Formula & Symmetry & Case & Method & Result \\
\hline
Y$_4$AsTe$_3$ & Cmmm, orthorhombic & - & HSE06 & electronic density of states near the Fermi level (within about 0.2 eV) 0.342 states/eV per atom \\
Ti2RhC & P63/mmc & on the lattice of V2RhC & PBEsol & electronic density of states near the Fermi level (within about 0.2 eV) 0.456 states/eV per atom \\
1T-NbSe$_2$ & P$\bar{3}$m1, trigonal & +1.8% shear strain between [11-20] and [0001] & r²SCAN+D3(BJ) & electronic density of states near the Fermi level (within about 0.2 eV) 0.599 states/eV per atom; average electron speed at the Fermi level 4.555 10⁵ m/s; E$_{strained}$ − E$_{unstrained}$ 0.452 meV per atom; shearing stress (τ) 0.315 GPa \\
D022 TaNi3 & I4/mmm & -3.6% biaxial strain in the (001) plane, other dimensions held & r²SCAN+SOC & electronic density of states near the Fermi level (within about 0.2 eV) 0.344 states/eV per atom; average electron speed at the Fermi level 4.706 10⁵ m/s; E$_{strained}$ − E$_{unstrained}$ 59.25 meV per atom; average in-plane stress (tensile positive) -24.03 GPa \\
MoTiN & P4/nmm, tetragonal & - & HISS & electronic density of states near the Fermi level (within about 0.2 eV) 0.341 states/eV per atom; Voigt–Reuss–Hill shear modulus 167.5 GPa; VRH Young's modulus 422.7 GPa; elastic stiffness constant C$_{11}$ 555.8 GPa; elastic stiffness constant C$_{12}$ 96.32 GPa; elastic stiffness constant C$_{13}$ 201.9 GPa \\
LaCoAl5 & P4/mmm & at 3 GPa & N12-SX & electronic density of states near the Fermi level (within about 0.2 eV) 0.207 states/eV per atom \\
AlZr$_2$Sc & P4/mmm, tetragonal & - & rVV10 & electronic density of states near the Fermi level (within about 0.2 eV) 1.005 states/eV per atom \\
Al$_3$CdN & Pm$\bar{3}$m, cubic & on the lattice of CdSc3N & PBEsol+SOC & electronic density of states near the Fermi level (within about 0.2 eV) 0.544 states/eV per atom \\